compound, symmetry, system, functional, result
ZnHgTe2, "R3m, rhombohedral", +1% biaxial strain in the (0001) plane, Stillinger-Weber (force field), frequency of the lowest Γ-point optical mode (negative values denote imaginary frequencies) 44.64 cm-1
Al2PAs, Pm, on the lattice of Ga2PAs, GFN1-xTB (tight binding), frequency of the lowest Γ-point optical mode (negative values denote imaginary frequencies) 59.43 cm-1
WSSe, "P-3m1, trigonal", +1.2% uniaxial strain along [1-100], GFN1-xTB (tight binding), frequency of the lowest Γ-point optical mode (negative values denote imaginary frequencies) 22.44 cm-1
Co3NiFe8, "Pm-3m, cubic", -, PET-OMat-S (machine-learned potential), frequency of the lowest Γ-point optical mode (negative values denote imaginary frequencies) 108.0 cm-1
PbZnSeTe, "R3m, rhombohedral", -, DFT (PBE), frequency of the lowest Γ-point optical mode (negative values denote imaginary frequencies) 19.78 cm-1
Mg2ZnO3, "Immm, orthorhombic", +1% biaxial strain in the (010) plane, DFT (PBE), frequency of the lowest Γ-point optical mode (negative values denote imaginary frequencies) 131.5 cm-1; ε∞ (isotropic average) 3.843
L10 NiZn, P4/mmm, -1.6% biaxial strain in the (001) plane, DFT (PBE), frequency of the lowest Γ-point optical mode (negative values denote imaginary frequencies) 204.3 cm-1
rhombohedral La2MnCoO6, -, -, PET-OMat-S (machine-learned potential), frequency of the lowest Γ-point optical mode (negative values denote imaginary frequencies) 56.91 cm-1
TaHfC2, "P4/mmm, tetragonal", -, PET-OMat-S (machine-learned potential), frequency of the lowest Γ-point optical mode (negative values denote imaginary frequencies) 159.1 cm-1
ZrTi3O8, Cmmm, +3% shear strain between [100] and [010], GFN1-xTB (tight binding), frequency of the lowest Γ-point optical mode (negative values denote imaginary frequencies) -182.0 cm-1
InAl2PAs2, "Imm2, orthorhombic", -2.4% biaxial strain in the (010) plane, DFT (PBE), frequency of the lowest Γ-point optical mode (negative values denote imaginary frequencies) 73.87 cm-1; ε∞ (isotropic average) 10.04; directionally averaged long-wavelength refractive index 3.168
In6PAs5, "P3m1, trigonal", -, PET-OMAD-S (machine-learned potential), frequency of the lowest Γ-point optical mode (negative values denote imaginary frequencies) 27.93 cm-1
hexagonal diamond Si, P63/mmc, -0.5% biaxial strain in the (10-10) plane, SCC-DFTB (tight binding), frequency of the lowest Γ-point optical mode (negative values denote imaginary frequencies) 123.8 cm-1
NiRu, P4/mmm, on the lattice of NiFe, SevenNet-l3i5 (machine-learned potential), frequency of the lowest Γ-point optical mode (negative values denote imaginary frequencies) 198.1 cm-1
TiRu2Al, P4/mmm, -, DFT (PBE), frequency of the lowest Γ-point optical mode (negative values denote imaginary frequencies) 150.8 cm-1
GeSi2, "Imm2, orthorhombic", at 1 GPa, GFN1-xTB (tight binding), frequency of the lowest Γ-point optical mode (negative values denote imaginary frequencies) 84.43 cm-1